## wurtzite-stannite copper cadmium germanium sulfide (Pmn2_1)
r2SCANh results
electronic permittivity: 6.81
lowest optical vibration at Γ: 50 cm⁻¹
highest vibration at Γ, with the longitudinal shift: 411 cm⁻¹

## SmAu2Si2 (I4/mmm), wavelength: 450, thickness: 10
r2SCAN, from the optical spectrum results
plasma energy of the free electrons: 5.15 eV